We ran WC on Sn$_{2}$Ni$_{4}$MgSr in R-3m, no. 166 (lattice fixed to that of SrMgPd$_{4}$Sn$_{2}$) and found that its calculated band gap E$_{g}$ is 0.00 eV. When Cu$_{2}$SrGeS$_{4}$ in P3$_{2}$21, no. 154 ([11-20] axis strained uniaxially by +4.5%) is calculated with N12, the calculated band gap E$_{g}$ is 1.35 eV. Experimentally, unstrained Cu2SrGeS4 (trigonal) has a band gap of 2.8 eV. When YPd2Sb in Fm-3m is calculated with GW (G0W0 from PBEsol), the calculated band gap E$_{g}$ is 0.00 eV. We ran HSE on HgCd$_{7}$S$_{6}$Se$_{2}$ in P3m1, no. 156 and found that its calculated band gap E$_{g}$ is 1.19 eV. When Sn$_{3}$VSe$_{8}$ in P-3m1, no. 164 (-1.5% (0001) biaxial strain) is calculated with rev-vdW-DF2, the calculated band gap E$_{g}$ is 0.00 eV. We ran HISS on NbMnAl in P63/mmc (on the lattice of NbMnGa) and found that its calculated band gap E$_{g}$ is 0.00 eV. When Na2InGaSe4 in I-4 is calculated with r²SCAN, the calculated band gap E$_{g}$ is 2.15 eV. When CuY$_{3}$Se$_{6}$ in P-1, no. 2 ([001] axis strained uniaxially by +1%) is calculated with HISS (remark: doubtful), the calculated band gap E$_{g}$ is 0.41 eV. We ran PBEsol+DMFT on Pd2VMo2Se10 in P-3m1 and found that its calculated band gap E$_{g}$ is 0.00 eV. When C$_{4}$H$_{12}$Br$_{4}$FeP in F-43m, no. 216 (at 1 gigapascals) is calculated with HSE06+D3, the calculated band gap E$_{g}$ is 3.07 eV. We ran r2SCANh on LiRbSiF$_{6}$ in P312, no. 149 and found that its calculated band gap E$_{g}$ is 9.01 eV. We ran GGA-PBEsol on Ni$_{5}$Sc in P6/mmm, no. 191 (+6.75% shear deformation between [1-100] and [11-20]) and found that its calculated band gap E$_{g}$ is 0.00 eV.